With N12, we obtain for orthorhombic CoPt5(010) surface in Cmmm, orthorhombic (thickness t = 17.4 Å) a computed energy gap of 0.00 eV.